r2SCAN gives Cr on Al's site in GaAl3P4 (space group P-43m) (an ordered alloy) a number of singly occupied orbitals in the +1 charge state of 2, a number of singly occupied orbitals in the 0 charge state of 3, a number of singly occupied orbitals in the -1 charge state of 4, a number of singly occupied orbitals in the -2 charge state of 5, a Cr local moment for q = +1 (PAW sphere) of 2.27 μB and a Cr local moment for q = 0 (PAW sphere) of 2.75 μB.
r2SCAN predicts that Co_{Nb} in ζ-Nb2O5 has a number of singly occupied orbitals in the +6 charge state of 2, a number of singly occupied orbitals in the +1 charge state of 3, a number of singly occupied orbitals in the 0 charge state of 2, a number of singly occupied orbitals in the -3 charge state of 3, a Co local moment for q = +6 (PAW sphere) of 0.40 μB and a Co local moment for q = +1 (PAW sphere) of 1.00 μB.
r2SCAN gives Bi_{Si} in hafnon (HfSiO4) a number of singly occupied orbitals in the +1 charge state of 0.0, a number of singly occupied orbitals in the 0 charge state of 1, a number of singly occupied orbitals in the -1 charge state of 0.0, a number of singly occupied orbitals in the -2 charge state of 1, a number of singly occupied orbitals in the -3 charge state of 0.0 and a number of singly occupied orbitals in the -4 charge state of 1.
r2SCAN gives Au_{Ge} in α-quartz GeO2 (remark: the spin is unsure) a number of singly occupied orbitals in the +4 charge state of 3, a number of singly occupied orbitals in the +3 charge state of 2, a number of singly occupied orbitals in the 0 charge state of 1, a number of singly occupied orbitals in the -1 charge state of 0.0, a number of singly occupied orbitals in the -3 charge state of 0.0 and an Au local moment for q = +4 (PAW sphere) of 0.21 μB.
r2SCAN+rVV10 predicts that Au_{Mo} in rhombohedral MoS2 (remark: the spin is unsure) has a number of singly occupied orbitals in the -2 charge state of 1 and an Au local moment for q = -2 (PAW sphere) of 0.03 μB.
r2SCAN gives Zr on Ba's site in rhombohedral BaTiO3 (space group R3m) (remark: the spin is unsure) a number of singly occupied orbitals in the +2 charge state of 0.0 and a number of singly occupied orbitals in the +1 charge state of 1.
r2SCAN+rVV10 gives C on Cd's site in Mg3CdTe4 (space group P-43m) (an ordered alloy) a number of singly occupied orbitals in the +2 charge state of 0.0, a number of singly occupied orbitals in the +1 charge state of 1, a number of singly occupied orbitals in the 0 charge state of 0.0, a number of singly occupied orbitals in the -1 charge state of 1, a number of singly occupied orbitals in the -2 charge state of 0.0 and a C local moment for q = +1 (PAW sphere) of 0.14 μB.
r2SCAN gives Pt_{Ga} in zinc blende GaP (space group F-43m) (remark: the spin is unsure) a number of singly occupied orbitals in the +1 charge state of 0.0, a number of singly occupied orbitals in the 0 charge state of 1, a number of singly occupied orbitals in the -2 charge state of 1, a number of singly occupied orbitals in the -3 charge state of 0.0, a Pt local moment for q = 0 (PAW sphere) of 0.32 μB and a Pt local moment for q = -2 (PAW sphere) of 0.32 μB.
r2SCAN gives Ti_{i} in cubic ordered In0.25Al0.75As (space group P-43m) (ordered alloy) (remark: the spin is unsure; a lower state may be missing) a number of singly occupied orbitals in the +4 charge state of 0.0, a number of singly occupied orbitals in the +3 charge state of 1, a number of singly occupied orbitals in the +2 charge state of 2, a number of singly occupied orbitals in the +1 charge state of 3, a Ti local moment for q = +3 (PAW sphere) of 0.77 μB and a Ti local moment for q = +2 (PAW sphere) of 1.47 μB.
r2SCAN predicts that Fe_{Zn} in cubic ordered Mg0.125Zn0.875Se (space group F-43m) (site 24g of an ordered alloy, 4 Se neighbours, ⟨d⟩ = 2.46 Å) has a number of singly occupied orbitals in the +1 charge state of 5, a number of singly occupied orbitals in the 0 charge state of 4, a Fe local moment for q = +1 (PAW sphere) of 3.73 μB and a Fe local moment for q = 0 (PAW sphere) of 3.45 μB.
r2SCAN gives Ag_{Zn} in cubic ordered Mg0.25Zn0.75Se (space group P-43m) (ordered alloy) (remark: the spin is unsure) a number of singly occupied orbitals in the 0 charge state of 1 and a number of singly occupied orbitals in the -1 charge state of 0.0.